BiSbSeTe2 in R3m, neutral Te self-interstitial, 35-atom supercell, referenced to the pure elements | LDA (remark: doubtful: it includes the strain energy of another functional's geometry) | formation energy: 2.50 eV
wurtzite gallium nitride (10-10) in P6_3mc, thickness t = 8.3 Å | vdW-DF2 | ionization potential: 5.91 eV [observed: GaN (P63mc): ionisation energy = 7.5 eV (p-type; sum of electron affinity and band gap)]